First-principles data

rMS-RPBEl run on La6LuGaO in F-43m, cubic finished: formation energy per atom = -0.62 eV atom⁻¹